MoSi2 (C11b structure) with Si replaced by Mn at the (112)[1-10] STGB, solute coverage 1.22 atoms/nm² | r2SCAN + Landauer transport (remark: this method missed its lab check on pure metals' clean boundaries; the functionals differ widely on the added resistance; what a magnetic solute adds depends strongly on the functional; the functionals differ on the solute's moment; may not be converged; sensitive to the cell, as the crystal has few channels) | specific resistance of one spin channel alone (spin up): 69.9 fΩ m² | specific resistance of one spin channel alone (spin down): 39.4 fΩ m²
Sn–O bond cleavage in Sn(OH)2F-OSn(OH)3 (a cluster model of SnO2) by F⁻ in aqueous solution, 1 M etchant, 3 more waters treated explicitly, bond from the metal to the incoming group forms first | r2SCAN-D4/SMD//B3LYP-D4 (remark: this method missed its lab check; includes the metal's uptake of water; the metal may hold too few waters; forms with a further bridge, which can be much lower, were left out) | Gibbs energy of the reactant complex relative to the separated reactants (25 °C): -107.4 kJ/mol | Gibbs energy of the first transition state relative to the separated reactants (Sn-F forms, 25 °C): -93.2 kJ/mol | Gibbs energy of the intermediate relative to the separated reactants (with the bond whole and a new group other than water on the metal, 25 °C): -156.1 kJ/mol | Gibbs energy of the second transition state relative to the separated reactants (Sn-O breaks, 25 °C): -100.5 kJ/mol | Gibbs energy of the product complex relative to the separated reactants (25 °C): -114.2 kJ/mol